With HSE06 hybrid DFT, we obtain for orthorhombic Ca2 O3 S1 Sr2 (Imm2) (remark: doubtful: the cell and its end members may not have kept one structure) an energy of mixing from SrCaO2 and SrCaS2 in the I41/amd structure of 173.3 meV/atom.